At the PET-OMat-S (machine-learned potential) level, monoclinic Sn$_{2}$BiAsSe$_{2}$S$_{3}$ (Cm) shows a minimum optical phonon frequency ω$_{min}$ at the Γ point (imaginary modes negative) of -46.11 1/cm.

According to MACE-MPA-0+D3(BJ) (machine-learned potential), monoclinic CaZrTi$_{2}$O$_{7}$ (C2) has a bulk modulus K of 119 GPa.

According to sX-LDA, cubic Au$_{7}$Ge (Fm$\bar{3}$m) has an average volume per atom of 17.4 Å^3/atom.

At the DFT-PBEsol level, BaMgCu (P4/nmm) (-1% biaxial strain in the (001) plane) (remark: doubtful) shows a strain energy E$_{s}$ of -0.026 meV atom⁻¹.

According to DFT (r2SCAN), tetragonal LiIn$_{5}$S$_{4}$Se$_{4}$ (P$\bar{4}$2m) (uniaxially strained by +2% along [110]) (remark: doubtful) has a hole eff. mass (directional harmonic avg.) of 0.547 m0.

At the DFT (r2SCAN) level, trigonal CrRuGa (P3m1) shows an electronic density of states near the Fermi level (within about 0.2 eV) of 0.548 states/eV per atom, a spin polarisation near the Fermi level of -2.77 %, a modulus of rigidity (Hill average) of 91.81 GPa, a polycrystalline Young's modulus (Hill) of 235.3 GPa, an elastic constant C$_{11}$ of 323.8 GPa and an elastic constant C$_{12}$ of 119.5 GPa.

According to HSE06+BSE, tetragonal SrTa$_{2}$O$_{6}$ (P4/mmm) has a reflectivity at 589 nm of 15.66 % and an optical constant n at 589 nm of 2.310.

According to mTASK, tetragonal Nb$_{3}$CuFe$_{2}$ (P4/mmm) has a net spin moment of 0.46 μ_B/atom.